TiNiGe (R3m) by r2SCAN, from the Fermi surface -> mean plasma energy ħω_p 0.73 eV
Sr3LaScN4 (C2/c) by DFT (r2SCAN) -> theoretical minimum direct band gap 1.41 eV
orthorhombic SiP by diffusion Monte Carlo on cohesion (with LDA's fixed nodes, against r2SCAN+rVV10) -> diffusion Monte Carlo correction to the cohesive energy -0.18 eV per atom
NaNi4O8 (100) (C2/m) by DFT (r2SCAN) -> γ_surf 0.6 J/m^2
MgZnS2 (P41212) by r2SCANh -> theoretical minimum direct band gap 4.09 eV, ρ 2.90 g/cm³, decomposition energy (negative if stable) 58 meV/atom
Nb12MnIr3 (Fm-3) by DFT (r2SCAN) -> theoretical electronic band gap 0.0 eV
Ca2SiO4 (Pc) by DFT (r2SCAN) -> formation energy -3.0 eV per atom; vs expt.: Ca2SiO4 (orthorhombic): formation enthalpy = -3.432 eV/atom
MoCoPt2 (P63/mmc) by DFT (r2SCAN) -> ρ 15.00 g/cm³, decomposition energy (negative if stable) 285 meV/atom, atomization energy per atom 5.43 eV per atom, density of states at the Fermi level 0.55 per eV per atom